Calculated properties

formula & system & functional & remark & energy relative to the wurtzite phase [meV per formula unit] \\
\hline
cubic zinc-blende GaN with 33.3% of the cations substituted by La & fully relaxed, single Ga$_{32}$La$_{16}$N$_{48}$ SQS & DFT (PBEsol) & not checked against measurements; sensitive to the k-mesh or electronic state & 40.4 \\